Calculated properties

tetragonal GaAl2As3 [I-4m2], at 3 GPa by r2SCAN meta-GGA → lowest optical phonon at the zone centre (negative if imaginary) 85.97 cm⁻¹, mean lattice thermal conductivity at 300 K 49.91 W/(m K), lattice thermal conductivity across the c axis at 300 K 54.03 W/(m K), mean lattice thermal conductivity at 300 K with a single isotope of each element 50.49 W/(m K)
orthorhombic BaZn2AlGe [Fmm2] by HSE06 hybrid DFT → density of states within about 0.4 eV of the Fermi level 0.251 states/eV per atom
CaMgAsN3 [P21] by DFT (PBEsol) → static dielectric constant 11
rhombohedral Mg2Hg2ZnS5 [R3m], -1.5% biaxial strain in the (11-20) plane by r2SCAN meta-GGA (remark: without LO-TO splitting) → highest zone-center phonon frequency 401 cm⁻¹
monoclinic In3Al2AsN2P2 [Cm] by SG4 → formation energy -0.2 eV per atom
orthorhombic PdRhCo3 [Cmmm] by r2SCAN meta-GGA → density of states within about 0.4 eV of the Fermi level 0.932 states/eV per atom, spin polarisation near the Fermi level -57.44 %, largest spin moment on one atom 2.051 μB
Bi4Se4IBr3 [Cm] by r²SCAN+D3(BJ) → density 6.337 g/cm³, mean distance to the nearest neighbour 2.907 Å, lattice constant a 12.98 Å, lattice constant b 8.317 Å, lattice constant c 9.751 Å, β of the conventional cell 130.9 °
monoclinic Ti4S5O [C2] by HSE06 hybrid DFT → volume 17 Å³ per atom
trigonal Ba2SrZn2 [P-3m1] by HSE06 hybrid DFT → bulk modulus 14 GPa
hexagonal FrLaS2 [P6_3/mmc] by DFT (PBEsol) → static dielectric constant 13
MnCo [Pmma], at 2 GPa by DFT (PBEsol) → lowest optical phonon at the zone centre (negative if imaginary) 160.8 cm⁻¹
trigonal LaInGa [P3m1] by HSE06 hybrid DFT → theoretical band gap 0.0 eV
cubic HfNiCuIn [F-43m], -3% biaxial strain in the (001) plane by HSE06 hybrid DFT → density of states within about 0.2 eV of the Fermi level 0.296 states/eV per atom, mean Fermi velocity 5.382 10⁵ m/s, energy relative to the unstrained cell 15.03 meV/atom, mean in-plane stress, positive in tension -4.884 GPa
orthorhombic Sr4SiGeO8 [F222] by HSE06 hybrid DFT → longest distance from O to its first shell of neighbours 1.758 Å
hexagonal Cr3N [P6_322] by DFT (PBEsol) → lowest optical phonon at the zone centre (negative if imaginary) 150.6 cm⁻¹
tetragonal LiSr2CuO4 [P4/mmm] by PET-OMat-S+D3(BJ) (machine-learned potential) → bulk modulus 99 GPa